Simulation summary

formula & space group & case & theory & remark & result \\
\hline
Rb3PdH5 & P4/mbm & lithium interstitial, in equilibrium with the phases into which the crystal would decompose & r²SCAN with HSE06 band edges & further charges may be stable & formation energy with Fermi level in mid gap 0.15 eV \\
Ca4TiN4 (101) surface & P-1 & outermost layer Ca, subsurface CaN, from the bulk band edges & hybrid DFT (HSE06) & - & ionization potential 2.34 eV \\
GaAs & - & carbon on the arsenic site & hybrid DFT (HSE06) & shallow levels aren't counted & only stable charge -1 e \\
η-Nb3Fe3N (100) surface & - & outermost layer half a plane of Nb, subsurface Nb & DFT (r2SCAN) & - & tensile surface stress averaged over directions 1.1 N/m \\
stannite Cu2ZnGeSe4 & I-42m & zinc-on-copper antisite defect & r²SCAN with HSE06 band edges & - & transition level above valence band (+1/0) 0.80 eV; transition level below conduction band (+1/0) 0.01 eV \\
ordered zinc-blende SiGe & - & palladium interstitial migration, q = 0 & hybrid DFT (HSE06) & - & migration barrier (in all three dimensions) 0.30 eV \\
SrGd2O4 (001) surface & Pnma & outermost layer O, subsurface O and Sr, from the bulk band edges & hybrid DFT (HSE06) & - & electron affinity 1.14 eV \\
CsMn2V2O7Cl (001) surface & Pma2 & outermost layer Mn, subsurface Cl, from the bulk band edges & hybrid DFT (HSE06) & - & ionization potential 5.76 eV \\
Zn2PN3 & Cmc21 & (100) surface, ending in Zn over N, from the bulk band edges & hybrid DFT (HSE06) & - & electron affinity 1.75 eV \\
MgRu2O6 (101) surface & P42/mnm & outermost layer O, subsurface RuO, from the bulk band edges & hybrid DFT (HSE06) & - & electron affinity 6.13 eV \\
Ba2Cu2CrF12 & P-1 & - & DFT (r2SCAN) & - & spin polarisation at Fermi level -100 % \\
Li3SmSb2 & P-3m1 & samarium-on-lithium antisite defect, site 1a at 0 0 0 & r²SCAN with HSE06 band edges & further charges may be stable & unpaired electrons outside 4f shells (charge +1) 1 \\